| crystal | space group | system | functional | directionally averaged hole effective mass (harmonic mean) [m_0] | E(ε) − E(0) [meV atom⁻¹] | uniaxial stress (tension positive) [GPa] |
|---|---|---|---|---|---|---|
| InGa₂AlO₆ | Cm, monoclinic | under uniaxial strain of -2% in the [100] direction | PBE | 2.872 | 2.042 | -2.634 |